Computed values

[MACE-MPA-0 (machine-learned potential)] monoclinic BaLa5Sb6 (#12): VRH shear modulus G = 28.55 GPa, Hill Young's modulus EH = 70.77 GPa, Voigt-Reuss-Hill Poisson ratio ν_VRH = 0.239, polycrystalline longitudinal sound velocity = 3.767 km/s, S-wave velocity of the polycrystalline material = 2.205 km/s, elastic Debye temperature θD = 218.8 K
[MACE-MPA-0 (machine-learned potential)] Mg2ZrPt9 (P4/mmm), neutral Mg vacancy, 24-atom cell, from the pure elements: E_f = 3.17 eV
[MACE-MPA-0+D3(BJ) (machine-learned potential)] orthorhombic InGaAl2N4 (#38), oxygen-for-nitrogen substitution (next to 2 Al and 2 Ga), sublattice concentration 1/32: ΔE_sub = -2.49 eV
[HSE12s] (001)-oriented monoclinic Pt3Sn4 surface (#12), film 16.2 angstroms in thickness (remark: doubtful: it includes the strain energy of another functional's geometry): E_surf = 0.89 J m-2
[HSE] MgCu2SiSe4 (Pmn21), S substituting for Se (site 1 of 3), 1 in 16: ΔE_sub = -0.31 eV
[BLYP] (110)-oriented tetragonal Sc2NbZn surface (#123), film 8.7 angstroms in thickness: work function φ = 2.59 eV
[BEEF-vdW] monoclinic tritin tetroxide (Sn3O4) (#14), two-dimensional (2D) nanosheet, 2L: mh* (harmonic average over directions) = 0.802 mₑ
[r²SCAN] ThCr2Si2-type SrCo2Si2 (#139), neutral cobalt vacancy defect, vs. pure elements, 25 atoms/cell: E_f = 1.26 eV
[GGA-PBEsol] BaSr2Sc2O6 (I4/mmm), (101) surface, 4.0 Å film: ionization potential = 4.57 eV
[r2SCAN+rVV10] (100)-oriented tetragonal Fr2WOCl5 surface (#107), film 3.6 angstroms in thickness: average DOS within approximately ±0.2 eV of the Fermi level = 0.536 states/eV per atom
[r2SCAN+D3(BJ)] monoclinic ordered WSe1.5Te0.5 (#10), two-dimensional (2D) nanosheet, layer number N = 1: CBM effective mass = 0.38 mₑ
[GW (G0W0@r2SCAN)] HgCrF6 (R-3) (remark: doubtful): calculated largest energy gap near the Fermi level = 2.800 eV
[HSE] rhombohedral Sc2AuAl3 (#166), indium-for-gold substitution, sublattice concentration 1/8: ΔE_sub = 1.34 eV
[bond-order (force field)] CdZn2Te3 (Imm2), (010) surface, 13.2 Å film: E_surf = 0.71 J m-2
[HSE] Au7AgIn6Sn2 (Pmm2), neutral In interstitial, 32-atom cell: average DOS within approximately ±0.4 eV of the Fermi level = 0.274 states/eV per atom
[DFT-LDA] (100)-oriented tetragonal LaSnO surface (#129), film 8.1 angstroms in thickness: work function φ = 2.31 eV
[HSE] (100)-oriented orthorhombic ScAu3 surface (#59), film 9.6 angstroms in thickness: average DOS within approximately ±0.2 eV of the Fermi level = 0.340 states/eV per atom
[GGA-PBEsol] MgCo2B2 (I4/mmm), In substituting for Mg, 1 in 5: ΔE_sub = 1.09 eV
[GGA-PBEsol] FeZrF6 (Fm-3m), Bi substituting for Zr, 1 in 4: average DOS within approximately ±0.4 eV of the Fermi level = 0.346 states/eV per atom, spin polarisation near the Fermi level = -100 %, net spin magnetisation per cell = 17 Bohr magnetons, highest spin magnetic moment among all atomic sites = 3.661 Bohr magnetons
[r²SCAN] (100)-oriented tetragonal MoSn5 surface (#140), film 7.1 angstroms in thickness: work function φ = 4.35 eV
[PET-OMat-S (machine-learned potential)] tetragonal W2IrCo (#123), neutral iridium antisite on the cobalt site, vs. pure elements, 32 atoms/cell: E_f = -0.56 eV
[r2SCANh] MgCdSSe (Pmc21), P substituting for S, 1 in 8: calculated largest energy gap near the Fermi level = 1.398 eV, calculated energy gap between occupied and unoccupied states = 1.186 eV, net spin magnetisation per cell = 1 Bohr magnetons, highest spin magnetic moment among all atomic sites = 0.471 Bohr magnetons
[r2SCAN+D3(BJ)] rhombohedral Cu2SnBr6 (#148) (remark: doubtful): mh* (harmonic average over directions) = 2.878 mₑ
[GGA-PBEsol] orthorhombic MoNi5 (#65), iron-for-nickel substitution (site 3 of 3), sublattice concentration 1/30: ΔE_sub = 0.25 eV